DFT results

[r²SCAN ΔSCF on r²SCAN+rVV10 geometries] clean amorphous InGaZnO4, O atom (bonded to C and Al, and to Zn of the surface) of intact adsorbed AlMe2(OiPr), coverage 0.86 per nm² (remark: its lab check passed, but had no case like this; one small patch, and a learned potential made the glass): O 1s BE (vs. E_vac of the adsorbate-free surface, one-point calibration to experiment) = 537.30 eV, ΔBE(O 1s) vs. the substrate peak = 1.27 eV, O 1s XPS shift due to initial-state effects, measured from the substrate's own peak = 0.38 eV, ΔBE_final(O 1s) vs. substrate peak = 0.89 eV
[PBEsol ΔSCF on r²SCAN+rVV10 geometries] hydroxylated monoclinic HfO2(-111) surface (2.3 terminal OH/nm², 2.3 bridging OH/nm²), surface O atom (bonded to 2 Hf, and to Ru of the adsorbate; 0.7 Å below the adsorbate-free surface's top heavy atom) beside the adsorbed product of the step O-H* + RuCp2 → O-Ru(C5H5)* + CpH, coverage 0.76 per nm² (remark: its lab check passed, but had no case like this; the product may have lower forms): O 1s BE (vs. E_vac of the adsorbate-free surface, one-point calibration to experiment) = 535.04 eV, ΔBE(O 1s) vs. the substrate peak = -0.31 eV
[PBEsol ΔSCF on r²SCAN+rVV10 geometries] low-cristobalite SiO2 (101) facet terminated by single silanols at 4.9/nm², surface O atom (bonded to H and Si, and to Hf of the adsorbate; level with the adsorbate-free surface's top heavy atom) beside the adsorbed product of the step O-HfCl3* + HCOOH → O-HfCl2(O2CH)* + HCl (earlier: HfCl4 binds at O-H and loses Cl as HCl), coverage 0.61 per nm² (remark: its lab check passed, but had no case like this; the product may have lower forms): O 1s BE (vs. E_vac of the adsorbate-free surface, one-point calibration to experiment) = 539.46 eV, ΔBE(O 1s) vs. the substrate peak = 1.52 eV
[PBEsol ΔSCF on r²SCAN+rVV10 geometries] OH-terminated amorphous Al2O3 (7.2 OH nm⁻²), surface O atom (bonded to H and Al, and to W of the adsorbate; 0.1 Å below the adsorbate-free surface's top heavy atom) beside intact adsorbed WF6, coverage 0.90 per nm² (remark: its lab check passed, but had no case like this; one small patch, and a learned potential made the glass; the surface is metastable, as it has a lower form; a bond of the surface opens): O 1s BE (vs. E_vac of the adsorbate-free surface, one-point calibration to experiment) = 538.09 eV, ΔBE(O 1s) vs. the substrate peak = 2.04 eV
[PBEsol ΔSCF on r²SCAN+rVV10 geometries] Si(100)-(2×1) slab with one OH at the same end of every dimer in a row and one H at the opposite end, O atom (in C3H6O2; bonded to C, and to Si of the surface) of reacted EtCOOH (inserted into a surface Si-Si bond), coverage 0.85 per nm² (remark: other products may be lower): O 1s BE (vs. E_vac of the adsorbate-free surface, one-point calibration to experiment) = 536.41 eV
[PBEsol ΔSCF on r²SCAN+rVV10 geometries] (2×2) phase of fcc-site O on Ir(111) at 1/4 ML coverage, surface O atom (bonded to Ir, and to P of the adsorbate; 0.9 Å above the adsorbate-free surface's top heavy atom) beside reacted PCl3 (split into Cl2P (on Ir and O) and Cl (on Ir)), coverage 0.98 per nm² (remark: its lab check passed, but had no case like this; other products may be lower): O 1s BE (vs. EF, one-point calibration to experiment) = 530.48 eV
[r²SCAN ΔSCF on r²SCAN+rVV10 geometries] hydroxylated anatase TiO2(001) surface (4.7 terminal OH/nm²), surface O atom (bonded to Mo of the adsorbate; 3.0 Å above the adsorbate-free surface's top heavy atom) beside reacted MoF6 (split into F5MoO (with O from the slab, on Ti) and F (on Ti)), coverage 0.78 per nm² (remark: its lab check passed, but had no case like this; the real surface's full reconstruction is left out; other products may be lower; less sure, as electrons probably drifted into a level that the hole pulls down): O 1s BE (vs. E_vac of the adsorbate-free surface, one-point calibration to experiment) = 538.56 eV, ΔBE(O 1s) vs. the substrate peak = 2.91 eV, ΔBE_final(O 1s) vs. substrate peak = 0.95 eV